Computed values

formula & space group & system & theory & energy relative to the unstrained cell [meV/atom] & uniaxial stress, positive in tension [GPa] \\
\hline
27R-SiC & R3m & +2.4% [1-100] uniaxial strain & DFT (PBEsol) & 8.290 & 10.88 \\